Crystal  Symmetry  Case  observed  Functional  Remark  Formation energy [eV per atom]
Hf3Zr3B3N2  Cm  -  -  HSE  doubtful: it includes the strain energy of another functional's geometry  -1.07
LuWN3 (lutetium tungsten nitride)  C2/c  -  -  SevenNet-l3i5 (machine-learned potential)  -  -1.07
Ni-Cu-Al compound NiCuAl  Cmcm  -  -  N12  doubtful: it includes the strain energy of another functional's geometry  -0.42
TaW2Mo  Fm-3m  -  -  GGA-PBEsol  -  -0.08
Rb2CaCl2I2  I4/mmm  -  -  r²SCAN  -  -2.25
NbO2  Pnma  -  NbO2 (I41/a): formation enthalpy = -795.91 kJ/mol (298 K)  HSE  doubtful: it includes the strain energy of another functional's geometry  -2.46
Nb7Ru  I4/mmm  -  -  GGA-PBEsol  -  -0.13
Hf3Zr2S2Se8  Cm  sheet, 1-layer  -  HSE06+D3(BJ)  doubtful: it includes the strain energy of another functional's geometry  -1.44
W2MoSiC4  P3m1  -  -  r2SCAN+SOC  -  0.34
AgCu2AsS4  Pmn21  -  -  HSE  -  -0.26
cesium calcium iodide (CsCaI3)  R-3c  -  -  r²SCAN  -  -1.99
Zr5SSe9  Cm  -  -  r2SCAN+D3(BJ)  -  -1.61
Ta10Ge7 (tantalum germanide)  P-31m  -  -  r2SCAN+rVV10+SOC  doubtful: it includes the strain energy of another functional's geometry  -0.37
Hf2TiTe6  C2/m  sheet, 1 layer  -  DFT-LDA  doubtful: it includes the strain energy of another functional's geometry  -0.67
RhCu5Al6  Cmmm  -  -  HSE  doubtful: it includes the strain energy of another functional's geometry  -0.42
Ba-Zn-In compound Ba4Zn2In  R-3m  -  -  r2SCAN+SOC  doubtful: it includes the strain energy of another functional's geometry  -0.23
La2PdGe2 (lanthanum palladium germanide)  C2/m  -  -  GGA-PBEsol  -  -0.92
HfZr4C4N  I4/mmm  -  -  GGA-PBEsol  -  -1.16
cesium tetrabromogallate (CsGaBr4)  Pnma  -  -  HSE  -  -1.45
BeAg2GeS4  I-4  -  -  r²SCAN  -  -0.55
Ti8AgAuGa6  I4/mmm  -  -  SCAN+rVV10  -  -0.53
Fe-Co compound Fe7Co  P-6m2  -  -  GGA-PBEsol  -  0.00
TiMo2NbTe3Se5  Pm  -  -  rev-vdW-DF2  -  -0.62
Pt3In2Sb (platinum indium antimonide)  Cmcm  -  -  r²SCAN  -  -0.61